DFT results

Q: What does r2SCAN+SOC give for Pt5Ge (P-1)?
A: The D(E) averaged from about 0.4 eV below to about 0.4 eV above EF is 0.775 states/eV per atom.